| Crystal | Symmetry | System | Method | Remark | Result |
|---|---|---|---|---|---|
| bare TiN(100) | - | ordered monolayer of the carboxylic acid C12H22O2 (R-COOH → RCOO* + ½ H2, R = undec-10-enyl), 3.2 molecules per nm², 2 per cell | optB88-vdW on rev-vdW-DF2 geometries | this kind of calculation missed its lab check; such changes were mostly too negative; noisy by about 0.05 eV | work function difference (coated minus uncoated) 0.32 eV |
| vapor-phase ligand metathesis of Sn(CH₃)₂Cl₂ with Al(CH₃)₃ giving Sn(CH₃)₃Cl and Al(CH₃)₂Cl | - | - | ωB97M-V//ωB97X-D3(BJ) | not checked against measurements | activation enthalpy at 298 K relative to the separated reactants on the singlet surface 3.8 kJ/mol |
| ordered Hf₀.₅Zr₀.₅O₂ | Pc | S atom occupying an O lattice site, on the O site with 2 Hf + 1 Zr neighbours at a mean 2.11 Å, net spin 0 μB at charge +2 and 1 μB at charge +1, in a metastable form at charge +1 | HISS | one charge is never the lowest (negative U) | configuration coordinate displacement ΔQ for the +2/+1 transition 6.05 amu^½ Å; maximum atomic displacement between charge states +2 and +1 0.74 Å |
| monoclinic ZrO₂ | - | Mg atom occupying a Zr lattice site neighboring a F atom occupying an O lattice site, charge 0, spin 1/2, on the O site with 3 Zr at a mean 2.09 Å, about C1 symmetry, nucleus: O with 3 Zr at 2.03 to 2.18 Å, 2.91 Å from the atom with the most spin | r2SCAN on HSE06 geometries | this charge is never the stable one | quadrupolar coupling constant χ of oxygen-17 -1.00 MHz; spin density integrated over the atom's Voronoi cell 0.035 electrons |
| (101) α-cristobalite SiO₂ bearing 4.9 NH₂ groups per nm² | - | etch step (*O)3SiF + HF(g) → (*O)2SiF2 + *OH (HF breaking the Si-O back bond, with a neighbouring group of the surface as the proton's relay), 1.63 nm² cell | HSE06-D3(BJ)//r2SCAN+rVV10 | the surface is metastable, as it has a lower form | calculated pre-reaction bandgap of the thin slab with surface states 5.93 eV; highest occupied level of the slab relative to the vacuum level before reaction -6.62 eV; lowest unoccupied level of the slab relative to the vacuum level before reaction -0.69 eV; calculated thin-slab energy gap with the products still on the surface, taking surface states into account 5.89 eV |
| conversion of adsorbed Mo((CH₃)₃CN)2(N(CH₃)₂)2 into Mo((CH₃)₃CN)2(CH₃NCH₂)(N(CH₃)₂)* plus adsorbed H on Mo(321), CO precoverage 5.4 nm⁻² | - | 1.67 nm² cell | RPBE//rev-vdW-DF2 | the barrier may be far too high, as the path may not begin at the reactant's lowest pose; the reactant is unbound in this method, so this means little | energy barrier for the surface reaction from the adsorbed initial state 1.24 eV |
| wurtzite AlN co-doped with Mg (16.7% of cation sites) and Zr (16.7% of cation sites) | - | (0001) film at +2% biaxial strain, one quasi-random Al32Mg8Zr8N48 cell, uniform polarization reversal through the layered hexagonal structure | r2SCAN+rVV10 | this method missed its lab check; real films switch at far lower fields | intrinsic coercive field from max. dE/dP along the path, forward switching 16.0 MV/cm; intrinsic Ec from the steepest slope of the path (backward) 15.2 MV/cm |
| Si(NH₂)₃-NH₂ + H₃O⁺ acid hydrolysis reaction in water (Si–N cleavage, silicon nitride cluster model) | - | 4 further explicit waters, etchant at 1 mol/L, an alternative to the lowest path found, associative path | LC-ωPBE-D3(BJ)/SMD//B3LYP-D4 | this method missed its lab check; a structure keeps a stray imaginary mode; ωB97M-V's Si-N barriers are far below those from measured etch rates | maximum Gibbs energy rise from the reactants or any minimum to a later transition state at 25 °C 41.3 kJ/mol |
| alpha-Al₂O₃ | - | Cr atom occupying an Al lattice site, charge +2, spin 1/2, about C1 symmetry, nucleus: Al with 6 O at 1.84 to 1.95 Å, 3.3 Å from the atom with the most spin | HSE06 | the isotropic part lacks core polarization | isotropic ²⁷Al HFCC 7.93 MHz; b(²⁷Al) = (A∥ − A_iso)/2 1.24 MHz |
| the aqueous cleavage of the Si-H bond of Si(SiH3)3-H (a cluster model of silicon) by HF | - | 4 further explicit waters, etchant at 1 mol/L, associative path | ωB97M-V/SMD//B3LYP-D4 | this method missed its lab check; the vibrations don't confirm a saddle | ΔE_elec of TS1 (Si–F formation, 2 H transfers) vs. separated reactants 26.0 kJ/mol |
| reaction Ru(tmm)(CO)3* → Ru(CO)3* + tmm* on Ru(10-15) precovered with 2.4 tmm per nm² | - | 1.69 nm² cell, tmm: trimethylenemethane | rev-vdW-DF2 | the barrier may be far too high, as the path may not begin at the reactant's lowest pose | Ru-C bond length in the transition state (breaking bond) 2.75 Å; imaginary frequency of the transition state (magnitude, rigid slab) 170 cm^-1; total net Bader charge of the adsorbed species in the TS geometry -1.59 e; zero-point energy correction to the forward activation energy -0.13 eV |
| amorphous In-Ga-Zn oxide (In:Ga:Zn = 1:4:1) | - | Ga atom (bonded to 4 O; 3.30 Å from the defect) at an O vacancy holding one H (charge -1; as H on metal; the missing O was bonded to 3 Ga; nearest metals Ga at 1.5 Å, Ga at 2.1 Å, Ga at 2.4 Å, Ga at 3.7 Å and Ga at 3.8 Å) | HSE06 on r2SCAN geometries | such values missed their lab check; a learned potential made the glass; metals trap two of the electrons, and in HSE06 such forms are almost never as stable as charge +1 | C_Q(⁷¹Ga) 27.8 MHz |
| elementary step Si₂H₆* → SiH₃SiH₂* + H* on RuSi(110) (CsCl structure, Ru/Si termination) precovered with 7.2 Cl nm⁻² | - | 0.97 nm² cell | harmonic transition-state theory on rev-vdW-DF2 | this method missed its lab check on clean surfaces' barriers; the surface itself rearranges; the layer rearranges into a higher form than its reference, and a lower one may exist | log10 of the rate constant of the forward reaction in s⁻¹ at 200 °C 3.7; log10 of the rate constant of the forward reaction in s⁻¹ at 300 °C 5.4; log10 of the rate constant of the forward reaction in s⁻¹ at 400 °C 6.5 |
| 4H-SiC | - | Cl atom occupying a C lattice site neighboring a B atom occupying a C lattice site, 4H polytype, charge +1, spin 1/2, on the hexagonal site of C and the quasi-cubic site of C, about Cs symmetry, nucleus: Si with 4 C at 1.88 to 1.91 Å and 1 Si at 2.61 Å, 2.61 Å from the atom with the most spin | r2SCAN on HSE06 geometries | - | spin density integrated over the atom's Voronoi cell 0.052 electrons |
| [Ca(C₂O₄)(OH)(H₂O)₆]⁻(aq) | - | distorted dodecahedral, singlet, ligand bound by 1 carboxyl O; ligand, in any protonation state: oxalate | ωB97M-V/SMD//B3LYP-D4 with no outer waters | - | WBI of the Ca–O bond to the ligand's carboxyl group 0.07; WBI(Ca–OH) 0.06; smallest Wiberg bond order among the Ca–OH2 bonds 0.04; max. WBI(Ca–OH2) 0.06 |
| bare β-Si₃N₄ (0001) surface | - | C atom (in C9H24HfN3; bonded to 3 H, N and Hf) of the adsorbed product of the step Hf(NEtMe)4 → Hf(NEtMe)3* + NEtMe*, coverage 0.67 per nm² | r2SCAN ΔSCF on r2SCAN+rVV10 geometries | not checked against measurements; the surface is metastable, as it has a lower form; the product may have lower forms | C 1s CLS referenced to C bonded to 3 H and N in free Hf(NMeEt)4, average of 4 like atoms 1.90 eV; ΔBE_initial(C 1s) vs. C bonded to 3 H and N in gas-phase Hf(NEtMe)4, 4-atom mean 3.23 eV; screening contribution to the C 1s CLS relative to gas-phase TEMAHf (C bonded to 3 H and N, averaged over 4 such atoms) -1.33 eV |
| layered hexagonal (held flat) AlN with Zn on 8.33% of the cation sites and Hf on 8.33% of the cation sites | - | clamped to the wurtzite phase's (0001) plane at -1% biaxial strain, one quasi-random Al40Zn4Hf4N48 cell | r2SCAN+rVV10 | not checked against measurements | relative energy (wurtzite film = 0) 430.1 meV per formula unit |
| monoclinic HfO₂ | P2₁/c | Ti atom occupying a Hf lattice site neighboring a Ba atom occupying a Hf lattice site, charge -3, spin 1/2, about C1 symmetry, nucleus: O with 3 Hf at 2.00 to 2.18 Å, 2.96 Å from the atom with the most spin | r2SCAN on HSE06 geometries | in a test radical the isotropic part was over 25% off the all-electron value | ¹⁷O hyperfine coupling (Axx + Ayy + Azz)/3 -5.99 MHz; electron–nuclear dipolar coupling constant T for ¹⁷O (A∥ = A_iso + 2T) -1.34 MHz |
| NbC | Fm-3m | Cl diffusing interstitially, at rest Cl takes a site of C and pushes that atom out, at the highest saddle for diffusion in three dimensions, Cl next to 4 C and 3 Nb | r2SCAN | - | lower local-mode energy ħω_⊥ of chlorine transverse to the path (frozen host) 57 meV; energy ħω of the higher of the two Cl modes transverse to the diffusion path (frozen lattice) 57 meV |
| slab model of the monoclinic Hf₀.₅Zr₀.₅O₂ (-111) surface (P21/c, free-standing, 6 cation layers) | - | Hf and Zr in alternate planes, bare, doped with 1 Si for Hf per 44 Å² cell, dopants in the outermost cation layer | r2SCAN+rVV10 | not checked against measurements | dopant-induced mean bond-vector change of cation layer 1 (layers counted from the face near the dopants) 0.60 Å; dopant-induced mean bond-vector change of cation layer 2 (layers counted from the face near the dopants) 0.12 Å; dopant-induced mean bond-vector change of cation layer 3 (layers counted from the face near the dopants) 0.05 Å; dopant-induced mean bond-vector change of cation layer 4 (layers counted from the face near the dopants) 0.02 Å; dopant-induced mean bond-vector change of cation layer 5 (layers counted from the face near the dopants) 0.01 Å; dopant-induced mean bond-vector change of cation layer 6 (layers counted from the face near the dopants) 0.01 Å |
| HfC | Fm-3m | vacancy-assisted Ag migration, on Hf's site, paired with a vacancy of Hf | RPBE on r2SCAN geometries | not checked against measurements | solute–vacancy binding enthalpy at 0 K (positive when the pair is bound) 3.03 eV |
| the reaction Rh(cod)(Cp)* → Rh(Cp)* + cod* on Rh(211) precovered with 11.2 H per nm² | - | 1.78 nm² cell, cod: 1,5-cyclooctadiene | RPBE//rev-vdW-DF2 | DFT didn't follow the whole path | transition-state energy relative to the gas-phase reactant 2.61 eV |
| reaction Ir(EtCp)* + O* → Ir(cyclo[C(CH2CH2)CHCHCHCH])* + OH* on Ir(100) | - | - | harmonic transition-state theory on rev-vdW-DF2 | this method missed its lab check on barriers; an adsorbate's ring lies on the surface, and has nearly left its metal | log10(k_rev/s⁻¹) at 300 °C, per site at unit coverages -0.2 |
| Ga-doped InP (F-43m, 3.1×10²⁰ cm⁻³, 1.56% of In sites substituted) | - | periodic array of neutral dopants, at the undoped r2SCAN+rVV10 lattice, no spin-orbit coupling | TASK on r2SCAN geometries | not checked against measurements | EV(doped) − EV(undoped) with the host cores aligned -0.004 eV; valence-band-edge spectral weight after doping 100 %; Ga share of the VB edge 0.2 %; dopant-induced CB edge shift (host-core reference) -0.020 eV; band-unfolding weight of the CBM state 99 %; Ga character at the bottom of the conduction band 1.5 % |
| F on N's site with added H near the interface of Al2O3 on GaN(0001) | - | 0.4 Å into the GaN from interface 1, the Ga face, (0001), of GaN against Al2O3 | HSE06 | one site in one model | integrated spin density in charge state +1 0.00 μB |
| Si–O bond cleavage in SiF₃-OSiH₃ (a cluster model of SiO₂) by HF₂⁻ in aqueous solution | - | no further explicit waters, etchant at 1 mol/L, associative path | ωB97M-V/SMD//B3LYP-D4 | this method missed its lab check; with so few waters the separated reactants lie too high, so the etchant seems too reactive | electronic energy of the first intermediate (adduct) relative to the separated reactants -85.1 kJ/mol; TS2 electronic energy relative to separated reactants (Si-F bond forming, H transfer) -18.0 kJ/mol; electronic energy ΔE of intermediate 2 (adduct) referenced to the free reactants -105.3 kJ/mol; electronic energy of the silicon–oxygen bond cleavage transition state (TS3) referenced to the infinitely separated reactants -87.1 kJ/mol; ΔE_elec of the product complex vs. separated reactants -102.3 kJ/mol |
| Rh(CH₂CHCH₂)(CH₂CHCH)* on Al/Rh-terminated RhAl(110) precovered with 11.9 Al*/nm² | - | 1.01 nm² cell | RPBE//rev-vdW-DF2 | the same calculation in rev-vdW-DF2 missed its lab check on clean surfaces | formation energy referenced to solid Rh and gas-phase CH₄ and H₂ 6.55 eV; change in adsorption energy relative to the clean surface (positive = weaker binding) -0.38 eV |
| Ge | Fd-3m | interstitial cobalt at a coherent (111) twin boundary, charge +1 | PBEsol on r2SCAN geometries | not checked against measurements; this method finds another magnetic state | defect–fault interaction energy at the energetically preferred fault site, negative if attractive -0.313 eV |
| a-InGaZnO₄ obtained at a quenching rate of 3 K ps⁻¹ | - | O atom (bonded to 2 In, 1 Ga and 1 Zn at 1.92 to 2.52 Å), defect-free, quenched sample 6 | r2SCAN with semicore states | such values missed their lab check; a learned potential made the glass | ¹⁷O NMR quadrupolar coupling parameter C_Q -2.41 MHz |
| bixbyite In₂O₃ | - | Zn atom occupying an In lattice site neighboring a Zn atom occupying an In lattice site, charge -1, spin 1/2, on the In site with 6 O at a mean 2.18 Å and the In site with 6 O at a mean 2.19 Å, about C1 symmetry, nucleus: O with 1 Zn at 2.07 Å and 2 In at 2.25 Å, with the most spin | PBEsol on HSE06 geometries | this charge is never the stable one | ¹⁷O hyperfine coupling (Axx + Ayy + Azz)/3 -21.2 MHz; electron–nuclear dipolar coupling constant T for ¹⁷O (A∥ = A_iso + 2T) -72.7 MHz; quadrupolar coupling constant χ of oxygen-17 -8.28 MHz; spin density integrated over the atom's Voronoi cell 0.491 electrons |
| bare Si(100), with buckled dimers (p(2×2)) | - | band of the skeletal bend at N bonded to two C and Si (mixed with the motion of the slab's own bonds; the higher in wavenumber of 2 such; one mode per cell) at the reacting site after the step Hf(NEtMe)4 → Hf(NEtMe)3* + NEtMe*, 1.2 nm² cell | PBEsol | not checked against measurements; the product may have lower forms; less sure, as it couples to atoms that were held | integrated IR absorption intensity per cell, polarised along the surface normal 0.5 km/mol |
| HfSiO4 | I41/amd | Ti on Hf's site next to Y on Hf's site, charge 0, spin 1/2, about C1 symmetry, nucleus: O with 1 Si at 1.62 Å and 2 Hf at 2.20 to 2.26 Å, 4.53 Å from the atom with the most spin | DD-PBE0 on HSE06 geometries | - | ¹⁷O hyperfine coupling (Axx + Ayy + Azz)/3 -2.17 MHz; electron–nuclear dipolar coupling constant T for ¹⁷O (A∥ = A_iso + 2T) -4.37 MHz; quadrupolar coupling constant χ of oxygen-17 3.65 MHz; spin density integrated over the atom's Voronoi cell 0.023 electrons |